{"formula": "MgRuCuGa", "sg": "Pmmm", "xc": "DFT (r2SCAN)", "real part of the dielectric function at 633 nm": -0.76, "ε″(633 nm)": 9.0}
{"formula": "hexagonal Ru3Zn", "sg": "P-6m2", "xc": "DFT (r2SCAN)", "real part of the dielectric function at 633 nm": -15, "ε″(633 nm)": 59}
{"formula": "monoclinic SnSe3", "sg": "P2_1/m", "xc": "r²SCAN+rVV10", "real part of the dielectric function at 633 nm": 4.3, "ε″(633 nm)": 16}
{"formula": "ZrZn8", "sg": "I4/mmm", "xc": "DFT (r2SCAN)", "real part of the dielectric function at 633 nm": -4.3, "ε″(633 nm)": 30}
{"formula": "monoclinic Ba3Pt2Sn4", "sg": "C2/m", "xc": "DFT (r2SCAN)", "real part of the dielectric function at 633 nm": 1.9, "ε″(633 nm)": 13}
{"formula": "cubic ScCu4Al", "sg": "F-43m", "xc": "DFT (r2SCAN)", "real part of the dielectric function at 633 nm": -22, "ε″(633 nm)": 25}
{"formula": "La3Mg7Ge4", "sg": "C2/m", "xc": "DFT (r2SCAN)", "real part of the dielectric function at 633 nm": 3.0, "ε″(633 nm)": 23}
{"formula": "tetragonal Zr2Si", "sg": "I4/mmm", "xc": "DFT (r2SCAN)", "real part of the dielectric function at 633 nm": -0.11, "ε″(633 nm)": 23}
{"formula": "hexagonal Y5Sn3", "sg": "P6_3/mcm", "xc": "DFT (r2SCAN)", "real part of the dielectric function at 633 nm": 4.4, "ε″(633 nm)": 19}
{"formula": "rhombohedral Sr2Ag15Zn2", "sg": "R-3m", "xc": "DFT (r2SCAN)", "real part of the dielectric function at 633 nm": -17, "ε″(633 nm)": 6.2}
{"formula": "monoclinic La6GeSe3S2", "sg": "C2/m", "xc": "r²SCAN+rVV10", "real part of the dielectric function at 633 nm": 1.1, "ε″(633 nm)": 4.9}
{"formula": "orthorhombic Y4CS3", "sg": "Cmmm", "xc": "DFT (r2SCAN)", "real part of the dielectric function at 633 nm": 0.86, "ε″(633 nm)": 2.9}
{"formula": "BaBi2Sb", "sg": "C2/m", "xc": "r²SCAN+rVV10", "real part of the dielectric function at 633 nm": -3.6, "ε″(633 nm)": 20}
{"formula": "monoclinic Sr2RhZn2", "sg": "C2/m", "xc": "DFT (r2SCAN)", "real part of the dielectric function at 633 nm": -4.2, "ε″(633 nm)": 16}
{"formula": "orthorhombic BaMg5Sn2", "sg": "Immm", "xc": "DFT (r2SCAN)", "real part of the dielectric function at 633 nm": 6.1, "ε″(633 nm)": 30}
{"formula": "monoclinic La5BiS4", "sg": "C2/m", "xc": "r²SCAN+rVV10", "real part of the dielectric function at 633 nm": 1.5, "ε″(633 nm)": 3.1}
{"formula": "tetragonal Ni5Zn4In", "sg": "P4/mmm", "xc": "DFT (r2SCAN)", "real part of the dielectric function at 633 nm": -5.7, "ε″(633 nm)": 12}
{"formula": "rhombohedral FrAmS2", "sg": "R-3m", "xc": "r²SCAN+rVV10", "real part of the dielectric function at 633 nm": 6.9, "ε″(633 nm)": 1.4}
{"formula": "rhombohedral CaNiCu2", "sg": "R3m", "xc": "DFT (r2SCAN)", "real part of the dielectric function at 633 nm": -6.3, "ε″(633 nm)": 13}
{"formula": "hexagonal CaAuSi", "sg": "P6_3/mmc", "xc": "DFT (r2SCAN)", "real part of the dielectric function at 633 nm": -7.4, "ε″(633 nm)": 9.6}
{"formula": "Sr2Al3Ge", "sg": "R-3m", "xc": "DFT (r2SCAN)", "real part of the dielectric function at 633 nm": -11, "ε″(633 nm)": 19}
{"formula": "FeNi3", "sg": "P4/mmm", "xc": "DFT (r2SCAN)", "real part of the dielectric function at 633 nm": -8.4, "ε″(633 nm)": 24}
{"formula": "tetragonal Ti2MnFeIr2Al2", "sg": "P-4m2", "xc": "DFT (r2SCAN)", "real part of the dielectric function at 633 nm": 9.7, "ε″(633 nm)": 18}
{"formula": "Ti2V3Cr", "sg": "R-3m", "xc": "DFT (r2SCAN)", "real part of the dielectric function at 633 nm": -1.5, "ε″(633 nm)": 35}
{"formula": "Ti5Mn4In", "sg": "P4/mmm", "xc": "DFT (r2SCAN)", "real part of the dielectric function at 633 nm": 8.5, "ε″(633 nm)": 25}
{"formula": "rhombohedral LaIrPd2Al4", "sg": "R-3m", "xc": "DFT (r2SCAN)", "real part of the dielectric function at 633 nm": -1.8, "ε″(633 nm)": 13}
{"formula": "cubic KSrPd4", "sg": "F-43m", "xc": "DFT (r2SCAN)", "real part of the dielectric function at 633 nm": -4.2, "ε″(633 nm)": 15}
{"formula": "Ta4FeNi", "sg": "I422", "xc": "DFT (r2SCAN)", "real part of the dielectric function at 633 nm": 0.63, "ε″(633 nm)": 29}
{"formula": "monoclinic La2Rh2Cu", "sg": "C2/c", "xc": "DFT (r2SCAN)", "real part of the dielectric function at 633 nm": 2.9, "ε″(633 nm)": 22}
{"formula": "orthorhombic MoInSn", "sg": "Fddd", "xc": "DFT (r2SCAN)", "real part of the dielectric function at 633 nm": 8.4, "ε″(633 nm)": 18}
{"formula": "tetragonal CaPt3Si", "sg": "I4mm", "xc": "DFT (r2SCAN)", "real part of the dielectric function at 633 nm": -4.5, "ε″(633 nm)": 25}
{"formula": "tetragonal Sr2AuGa3Ge4", "sg": "P-4m2", "xc": "DFT (r2SCAN)", "real part of the dielectric function at 633 nm": 3.3, "ε″(633 nm)": 23}